Calculated properties

According to GGA-PBEsol, HfPt2Ni in I4/mmm has a lattice parameter a of 3.897 angstrom, a c of 7.848 angstrom, a ρ_calc of 17.48 g/cm3 and an average nearest-neighbor distance of 2.756 angstrom. According to HSE, Zr3In2Ga in P4/mmm has a calculated E_gap of 0.0 eV. At the AM05 level, La2PdAs2 in P6_3/mmc shows a near-Fermi-level density of states (DOS, window half-width ≈ 0.2 eV) of 0.228 states/eV per atom. According to vdW-DF-cx, RuBi4Br2 in I4/m ((110) biaxial strain, ε = +3%) (remark: doubtful: the cells may differ in a second way, such as a distortion that only some of them made, so their differences needn't come from the stated change) has an electron effective mass m* of 0.59 m_0. According to GGA-PBEsol, ordered Ta0.5Nb0.5C in P-3m1 (remark: doubtful) has a near-Fermi-level density of states (DOS, window half-width ≈ 0.2 eV) of 0.482 states/eV per atom. At the LC-ωPBE level, Ge2H12B2N2 in P21/c (at 1 GPa) shows a calculated Eg (direct) of 10.03 eV. According to rMS-RPBEl, PdPt3Si4 in Pm has a calculated E_gap of 0.0 eV. At the SevenNet-l3i5 (machine-learned potential) level, MnPbSb2O8 in Cmmm (using the MnSnSb2O8 cell parameters) shows a compression modulus of 173 GPa.